Computed values

Task: estimate the SevenNet-0 (machine-learned potential) result for YAgSe₂ (R-3m, no. 166) (remark: without LO-TO splitting).
Answer: ω_max(Γ) 171 cm⁻¹

Q: What does PBEsol+DMFT give for MgNiGaO4 (Imma) (+1% biaxial strain in the (100) plane, other dimensions held)?
A: The calculated Eg is 0.00 eV.